First-principles data

Sr₅Ti₂N₆ [P1̄, no. 2] by DFT-r2SCAN → hole effective mass at 3° from [11̄1] 1.4 m_0, hole effective mass at 19° from [101̄] 2.8 m_0, hole effective mass at 14° from [111] 5.9 m_0